r2SCAN meta-GGA gives one B atom captured by the Ti monovacancy in titanium silicide TiSi2 in No. 63 (B adjacent to 3 Si and 3 Ti, with off-site displacement of host Si) a minimum B-Si distance of 2.01 Å, a minimum B-Ti distance of 2.42 Å, a d(B–V_Si) with the vacancy at the nearest ideal Si site of 0.44 Å and a B displacement from the center of the nearest Ti vacancy of 2.9 Å.